Calculations on the surface step Cu(CH3N(CH2)CH2CH(CH3)O)_ads → Cu_ads + CH3N(CH2)CH2CH(CH3)O_ads on Al/Cu-terminated θ-CuAl2(101) with rev-vdW-DF2 (remark: an earlier saddle may be higher) yield a TS Cu···O distance (bond cleavage) of 3.07 Å, an absolute value of the transition-state imaginary frequency, frozen slab of 64 1/cm, a q_Bader(ads) at the TS of -2.79 e and a ΔZPE‡ (forward) of -0.03 eV.